## Pt4Si in I4/mmm
r2SCAN results
enthalpy of formation: -0.48 eV/atom